crystal & system & theory & remark & harmonic frequency ω [1/cm] \\
\hline
α-cristobalite SiO2(101) with 4.9 single silanols per nm² & band of the O-H stretch of OH bonded to Si (one mode per cell) at the reacting site after the step O-H* + SiMe3(NMe2) → O-SiMe3* + HNMe2, 1.6 nm² cell & HSE06-D3(BJ) & such values missed their lab check in r2SCAN+rVV10; the product may have lower forms & 3887 \\